{"formula": "NiTeO4", "sg": "P-42_1m", "xc": "r2SCAN+U", "remark": "not an altermagnet", "current spin polarization along the optimal direction [%]": 0.00, "largest altermagnetic band splitting [eV]": 0.00, "average altermagnetic spin splitting [eV]": 0.000}